- a-Si:H with 10 at.% H (H$_{12}$Si$_{108}$ model), reaction Si-H + HCl → Si-Cl + H2 of one molecule with one Si-H bond, at one 1.5 Å bond picked for a low product, with the attacked Si bonded to 1 H and 3 Si, and the leaving H to 1 Si: PBE0-D3(BJ) on r2SCAN+rVV10 geometries (remark: the same calculation in r2SCAN+rVV10 missed its lab check on reaction energies; a learned potential made the glass; some cells of the glass have a lower form) overall reaction energy from the separated molecule and glass to the reacted glass and gaseous by-product (negative if exothermic) -0.90 eV